Simulation summary

| Crystal | Case | Method | Remark | Energy change from the stoichiometric interface, relative to N₂ and O₂ at 0 K, uncorrected [eV per N replaced] |
|---|---|---|---|---|
| short-circuited Pt(111)/wurtzite AlN(0001)/Pt(111) capacitor | 8 cation planes thick, fcc Pt strained to fit the film, abrupt single-domain model, with 1 N removed and 1 O added for each outermost cation at its top interface, polarized away from the top interface | LDA on r2SCAN+rVV10 geometries | not checked against measurements; an electrode reconstructed; an electrode reconstructed in the reference capacitor; includes any change in the interface's reconstruction | -3.03 |